{"compound": "Cs2HgCl4 (cesium tetrachloromercurate)", "space_group": "P2_1", "system": "-1.6% (010) biaxial strain", "method": "HSE06@PBE", "calculated Eg [eV]": 4.42}
{"compound": "CdSnSeTe", "space_group": "R3m", "method": "SevenNet-l3i5 (machine-learned potential)", "volume per atom [A^3/atom]": 28.1}